O8SnW2 (space group P2/c, No. 13), at 600 K by r²SCAN -> lattice thermal conductivity 4.4 W/(m K), isotopically pure lattice thermal conductivity 4.4 W/(m K), lattice thermal conductivity in 100 nm grains 3.0 W/(m K), lattice thermal diffusivity 1.4 mm²/s, isochoric heat capacity 3.04 MJ/(m³ K), heat capacity weighted anharmonic linewidth percent of frequency 3.1
CoOSeSr (space group P6_3mc, No. 186), at 300 K by r²SCAN -> lattice thermal conductivity 7.6 W/(m K), isotopically pure lattice thermal conductivity 7.7 W/(m K), lattice thermal conductivity in 100 nm grains 5.4 W/(m K), lattice thermal diffusivity 4.1 mm²/s, isochoric heat capacity 1.86 MJ/(m³ K), heat capacity weighted anharmonic linewidth percent of frequency 1.0
Ba4In2S5Se2 (space group P4/mbm, No. 127), at 300 K by r²SCAN+rVV10 -> lattice thermal conductivity 1.4 W/(m K), isotopically pure lattice thermal conductivity 1.4 W/(m K), lattice thermal conductivity in 100 nm grains 1.1 W/(m K), lattice thermal diffusivity 1.0 mm²/s, isochoric heat capacity 1.38 MJ/(m³ K), heat capacity weighted anharmonic linewidth percent of frequency 2.2
phenakite-type BeF4Li2, at 300 K by r²SCAN -> lattice thermal conductivity 3.5 W/(m K), isotopically pure lattice thermal conductivity 3.6 W/(m K), lattice thermal conductivity in 100 nm grains 2.8 W/(m K), lattice thermal diffusivity 1.3 mm²/s, isochoric heat capacity 2.81 MJ/(m³ K), heat capacity weighted anharmonic linewidth percent of frequency 2.2
Al2GaSb3 (space group Cc, No. 9), at 300 K by r²SCAN+rVV10 -> lattice thermal conductivity (a) 42 W/(m K), lattice thermal conductivity (b) 40 W/(m K), lattice thermal conductivity (c) 40 W/(m K)
CoO5Sn2 (space group Cmcm, No. 63), at 300 K by r²SCAN+U -> lattice thermal conductivity (a) 7.1 W/(m K), lattice thermal conductivity (b) 7.2 W/(m K), lattice thermal conductivity (c) 7.3 W/(m K)
Ba3ZnSb2O9 (space group P-3m1), at 600 K by r²SCAN -> lattice thermal conductivity (a) 2.2 W/(m K), lattice thermal conductivity (b) 2.2 W/(m K), lattice thermal conductivity (c) 1.9 W/(m K)
BaDy2MnO5 (space group Pnma), at 600 K by r²SCAN+U -> lattice thermal conductivity (a) 1.8 W/(m K), lattice thermal conductivity (b) 2.2 W/(m K), lattice thermal conductivity (c) 1.8 W/(m K)